Computed values

InAlPSb (Cc), (010)-oriented surface, 12.7 Å thick layer
functional: r²SCAN
electron affinity: 3.94 eV

CaPtGe (P2$_1$3), Na$_\text{Ca}$, 1 out of 8
functional: GGA-PBEsol
electronic DOS in a window of about ±0.4 eV centered on the Fermi energy: 0.319 states/eV per atom

RhSn$_4$ (Ccce), (010)-oriented surface, 11.5 Å thick layer
functional: r²SCAN
specific surface energy: 0.58 J m⁻²

Fe$_4$CoPt$_3$ (I4/mmm), (100)-oriented surface, 9.4 Å thick layer
functional: GGA-PBEsol
specific surface energy: 2.57 J m⁻²

Sr$_2$Mg$_4$Sn$_3$Ge (C222)
functional: GGA-PBEsol
electronic DOS in a window of about ±0.4 eV centered on the Fermi energy: 0.252 states/eV per atom

In$_4$GaP$_4$As (Imm2)
functional: TASK
electron effective mass: 0.11 m_0

zirconium disulfide (ZrS$_2$), Se$_\text{S}$ in a sheet, dopant: Se, 5.56%
functional: r²SCAN
electron affinity: 5.22 eV

Nb$_6$VPt (I4/mmm), Nb$_\text{Pt}$ (q = 0), 32-site supercell, all Δμ = 0 relative to the elemental phases
functional: GGA-PBEsol
defect formation energy: 1.06 eV

ZrMoSi$_4$C$_6$ (Pmm2), Hf$_\text{Zr}$, 1 out of 4
functional: DFT-LDA
electronic DOS in a window of about ±0.4 eV centered on the Fermi energy: 0.195 states/eV per atom

BiGaO3 (P-1), neutral Bi vacancy, 30-atom cell
functional: vdW-DF2
calculated maximum bandgap in the neighbourhood of the Fermi energy: 2.410 eV
calculated electronic gap between occupied and empty levels: 0.237 eV

A15 Mo$_3$Pt, Nb$_\text{Mo}$, 1 out of 24
functional: HSE
remark: doubtful: it includes the strain energy of another functional's geometry
substitution energy: -0.75 eV

Ni$_4$Cu (I4/mmm)
functional: DFT-LDA
electronic DOS in a window of about ±0.4 eV centered on the Fermi energy: 1.406 states/eV per atom
spin polarisation of the electronic states near the Fermi level: -53.43 %
largest local magnetic moment (spin contribution): 0.596 μB